Simulation summary

| formula | symmetry | case | functional | remark | result |
|---|---|---|---|---|---|
| In₂BAl₂N₅ | I4̄m2 | - | DFT-r2SCAN | - | calculated density 5.372 g/cm3; average distance from each atom to its closest neighbor 1.912 Å; unit cell dimension a 3.124 Å; unit cell dimension c 23.09 Å; avg. NN distance at the B site (4 neighbors) 1.759 Å |
| SnAl2O4 | Cmcm | - | DFT (LDA) | doubtful | directional harmonic mean hole mass ⟨1/mh*⟩⁻¹ 0.616 m0 |
| PbCd₃S₃Se | P4/mmm | - | DFT-r2SCAN | - | calculated density 6.593 g/cm3; average distance from each atom to its closest neighbor 2.817 Å; unit cell dimension a 5.633 Å; unit cell dimension c 5.712 Å; avg. NN distance at the Pb site (6 neighbors) 2.830 Å |
| Y₃C | R3̄m | under 1.5 GPa pressure | DFT-PBEsol | - | mean atomic volume 23.9 Å^3/atom |